First-principles data

Formula	Space group	Case	Functional	Remark	Isotropic ⁶⁹Ga hyperfine coupling a [MHz]	Axial ⁶⁹Ga hyperfine coupling b (A∥ = a + 2b) [MHz]
monoclinic Ga₂O₃	-	lithium on the gallium site, charge +1, spin 3/2, on the Ga site with 4 O at a mean 1.84 Å, about Cs symmetry, nucleus: Ga with 4 O at 1.82 to 1.89 Å, 3.54 Å from the atom with the most spin, mean of 2 alike	HSE	the ground state is unsure; the isotropic part lacks core polarization	-25.9	0.41
wurtzite GaN	P6₃mc, hexagonal	complex formed by boron on the gallium site and iron on the gallium site, charge +1, spin 3, about C1 symmetry, nucleus: Ga with 4 N at 1.95 to 1.96 Å, 3.23 Å from the atom with the most spin	r2SCAN on HSE06 geometries	a state with opposed spins is lower; not HSE06's ground state; the isotropic part lacks core polarization; in a test radical the isotropic part was over 25% off the all-electron value	6.41	0.91
ZB GaAs	-	silver on the gallium site, charge -1, spin 1/2, about C1 symmetry, nucleus: Ga with 4 As at 2.42 to 2.46 Å, 2.42 Å from the atom with the most spin	DD-PBE0 on HSE06 geometries	sensitive to the k-mesh; the isotropic part lacks core polarization	-28.2	-0.71